Calculated properties

According to WC, ordered HgS$_{0.2}$Te$_{0.8}$ (Imm2, #44) (remark: doubtful: it includes the strain energy of another functional's geometry) has a ΔH$_{f}$ of -0.15 eV per atom.
At the DFT-HSE06 level, MgTaNi$_{2}$ (P4/mmm, #123) (remark: without LO-TO splitting) shows an ω$_{max}$(Γ) of 266 1/cm.
At the MACE-MPA-0+D3(BJ) (machine-learned potential) level, LiPO$_{2}$ (P2$_{1}$/m, #11) (remark: without LO-TO splitting) shows an ω$_{max}$(Γ) of 1092 1/cm.
When Mn3Ga (D0_19, P63/mmc) is measured, a = 5.31, c = 4.358 Å (sputtered film on Ru (0001)). When Mn3Ga (tetragonal, I4/mmm) is measured, the density is 7184 kg/m³ (300 K, from X-ray cell). At the DFT-PBEsol level, Mn3Ga (P63/mmc) shows a unit-cell parameter a of 5.064 Å, a unit-cell edge length c of 4.089 Å, a mass per unit volume of 8.578 g/cm3 and an average nearest-neighbor distance of 2.448 Å.